{"compound": "monoclinic InAl₅P₆", "space_group": "Cm", "method": "PBE", "computed VBM–CBM gap [eV]": 1.75}